compound	symmetry	system	theory	remark	result
rhodium metal (Rh)	Fm-3m	Ge_Rh at the (111) CTB	PBEsol on r²SCAN geometries	not checked against measurements	ΔE_seg (site adjacent to the fault plane, nearest position, negative = segregation favored) -0.066 eV; ΔE_seg (most favorable site near the fault, negative = segregation favored) -0.053 eV
low quartz (silica)	-	germanium replacing silicon paired with germanium replacing silicon, charge 0, atom: Ge with 4 O at 1.73 to 1.74 Å, part of the defect	r²SCAN ΔSCF	such values missed their lab check	Ge 2p core-level shift with respect to Ge_Si in the 0 charge state -0.07 eV; initial-state component of the Ge 2p XPS chemical shift, referenced to germanium substituting for silicon in the 0 charge state -0.02 eV; final-state relaxation contribution to the Ge 2p BE shift (reference: Ge on the Si sublattice at charge 0) -0.05 eV
gaseous Ta(O)Me3	-	-	PBE0-D3(BJ)	-	dipole moment 3.15 D; ε_HOMO -8.15 eV; calculated H-L gap 6.88 eV; ZPE 278.9 kJ mol⁻¹; standard absolute molar entropy, 298 K 405 J/(mol K); strongest infrared absorption peak, harmonic wavenumber 1023 1/cm
an O vacancy near the interface of monoclinic HfO2(001) on amorphous SiO2	-	2.0 Å into the amorphous SiO2 from interface 1, at a site bonded to 2 Si, Fermi level at the VBM of monoclinic HfO2, against O2 molecules	hybrid DFT (HSE06)	one site in one model; not checked against measurements	formation energy of the defect with charge q = +2 -2.87 eV; formation energy of the defect with charge q = +1 1.40 eV
SiHF3 adsorbed on CsCl-type RuSi(110) with Ru/Si termination	-	-	detailed balance with unit sticking on optB88-vdW//rev-vdW-DF2	the same calculation in rev-vdW-DF2 missed its lab check on binding energies; a pose with a barely broken bond is lower; some starts fell apart, so it may be short-lived	base-10 logarithm of the desorption rate constant in s⁻¹ at 200 °C 12.8; base-10 logarithm of the desorption rate constant in s⁻¹ at 300 °C 13.1; base-10 logarithm of the desorption rate constant in s⁻¹ at 400 °C 13.2
surface reaction Mo((CH3)3CN)2(ads) → Mo((CH3)3CN)(ads) + (CH3)3CN(ads) on Mo(321)	-	-	rev-vdW-DF2	-	stretched Mo-N bond length in the TS geometry (bond breaking) 2.89 Å; ν_imag of the transition state (magnitude, slab frozen) 168 1/cm; q_Bader(ads) at the TS -1.52 e; ZPE difference between transition state and initial state -0.02 eV
β-Si3N4(0001) with 6.0 NH2 and 6.0 NH per nm²	-	Cl atom (in Cl4H5HfN3Ta; bonded to Ta; Cl-Ta 2.42 Å; one of 3 alike) of the adsorbed product of the step Hf-N-H* + TaCl5 → Hf-N-TaCl4* + HCl (earlier: HfCl4 binds at N-H and loses Cl as HCl, then NH3 replaces the grafted group's Cl with NH2, releasing HCl (three times)), coverage 0.67 per nm²	PBEsol ΔSCF on r²SCAN+rVV10 geometries	its lab check passed, but had no case like this; the product may have lower forms	Cl 2p3/2 XPS binding energy referred to the vacuum level of the surface before adsorption and calibrated to a single measured peak 202.01 eV
exchange reaction SiHCl3(g) + AlI3(g) → SiHCl2I(g) + AlClI2(g)	-	-	ωB97X-D3(BJ)	-	singlet TS entropy relative to isolated reactants (T = 298 K, p = 1 bar) -174.1 J/(mol K); change in zero-point energy on going from the free reactants to the singlet transition state 1.8 kJ mol⁻¹